Simulation summary

LAK with a full core hole on r2SCAN geometries predicts that an O atom (neighbours Ga at 1.83 Å (which has 4 O), Ga at 1.89 Å (5 O), Ga at 2.14 Å (5 O); 1.59 Å from the defect) at an O vacancy (charge +2; the missing O was bonded to 3 Ga; nearest metals Ga at 1.4 Å, Ga at 2.0 Å, Ga at 2.3 Å, Ga at 2.7 Å and Ga at 3.3 Å) in amorphous-phase Ga$_2$O$_3$ (1 eV broadening, energy scale calibrated to ZnO's measured peak) (remark: not checked against measurements; a learned potential made the glass) has an O K-edge XANES peak height (absolute cross section, peak 1 of 4) of 0.84 Mb, a X-ray absorption cross-section σ at the 2nd of 4 O K-edge peaks of 0.75 Mb, an O K-edge absorption cross section at the 3rd of 4 peaks of 0.91 Mb and a σ$_{abs}$ at the 4th of 4 O K-edge maxima of 0.60 Mb. r2SCAN with a full core hole predicts that an O atom (neighbours Ga at 1.81 Å (which has 5 O), Ga at 1.84 Å (4 O), Ga at 2.31 Å (6 O)) in non-crystalline In-Ga oxide of metal composition In:Ga = 1:5 (defect-free, quenched sample 2, 1 eV broadening, energy scale calibrated to ZnO's measured peak) (remark: not checked against measurements; a learned potential made the glass) has an O K-edge XANES peak height (absolute cross section, peak 1 of 2) of 0.97 Mb and a X-ray absorption cross-section σ at the 2nd of 2 O K-edge peaks of 1.00 Mb. LAK with a full core hole on r2SCAN geometries predicts that an O atom (of a hydroxyl; neighbours Ga at 2.11 Å (which has 6 O), In at 2.18 Å (6 O), In at 2.51 Å (6 O); H at 1.008 Å; 1.01 Å from the defect) at interstitial H (charge +1; as a hydroxyl; nearest metals Ga at 2.5 Å, In at 2.5 Å, In at 2.6 Å, Ga at 2.7 Å and In at 2.8 Å) in amorphous phase of In-Ga-Zn-O with 4:2:3 cation stoichiometry (1 eV broadening, energy scale calibrated to ZnO's measured peak) (remark: not checked against measurements; a learned potential made the glass) has a peak photoabsorption cross section in the single-peaked O K-edge spectrum of 1.47 Mb. r2SCAN with a full core hole predicts that an O atom (neighbours Ga at 1.97 Å (which has 4 O), Ga at 2.10 Å (5 O), In at 2.12 Å (6 O), In at 2.23 Å (7 O); 1.89 Å from the defect) at an O vacancy (charge +2; the missing O was bonded to 2 In and 1 Ga; nearest metals Ga at 2.0 Å, In at 2.3 Å, In at 2.5 Å, Ga at 2.7 Å and In at 3.0 Å) in non-crystalline In-Ga oxide of metal composition In:Ga = 2:1 (1 eV broadening, energy scale calibrated to ZnO's measured peak) (remark: not checked against measurements; a learned potential made the glass) has an O K-edge XANES peak height (absolute cross section, peak 1 of 2) of 1.26 Mb and a X-ray absorption cross-section σ at the 2nd of 2 O K-edge peaks of 0.68 Mb.